compound	symmetry	case	functional	remark	result
CdBa2Sb2	Cmc2_1, orthorhombic	(100)-oriented surface, 4.9 Å thick film	DFT-r2SCAN	-	surface energy 0.55 J/m²
FeScSi	P4/nmm, tetragonal	neutral vacancy on the Sc sublattice (VSc), 24-atom supercell	DFT-r2SCAN	-	density of states within about 0.4 eV of the Fermi level 0.677 states/eV per atom
ZnAu2MgBa	I-4m2, tetragonal	(100)-oriented surface, 6.5 Å thick film	r2SCAN+SOC	-	density of states within about 0.2 eV of the Fermi level 0.384 states/eV per atom
Mg6ZnAl	P-6m2	neutral Al vacancy, 48-atom cell, from the pure elements	DFT-HSE06	doubtful: it includes the strain energy of another functional's geometry	formation energy 0.61 eV
InTl2YBr6	R3, rhombohedral	Cd dopant on an In site (CdIn), site fraction 1/4	r2SCAN+rVV10	doubtful: it relaxed to a cell whose proportions differ from the given one's by over 8%	substitution energy 0.88 eV
BaBAsO5	P3121	neutral B interstitial, 24-atom cell, from the pure elements	DFT-HSE06	-	formation energy 0.30 eV
In4Ni4CaNa	P-1, triclinic	-	DFT-HSE06	-	bulk modulus 62 GPa
NiZr6Si5	C2/m, monoclinic	dopants close together	SOGGA	-	density of states within about 0.4 eV of the Fermi level 0.601 states/eV per atom
Cs3PS3	R3m, rhombohedral	neutral Cs interstitial (Cs_i), 56-atom simulation cell, with respect to the elemental phases	DFT-r2SCAN	-	formation energy 2.05 eV
SnBa5S6	C2/m, monoclinic	(010)-oriented surface, 6.6 Å thick film	DFT (LDA)	doubtful: it includes the strain energy of another functional's geometry	surface energy 0.85 J/m²
NiK2F6	Fm-3m, cubic	(110)-oriented surface, 11.4 Å thick film	HISS	doubtful: it includes the strain energy of another functional's geometry	surface energy 0.19 J/m²
Mg3Ca4	R-3, rhombohedral	-	MEAM (force field)	-	lowest optical phonon at the zone centre (negative if imaginary) 85.14 cm⁻¹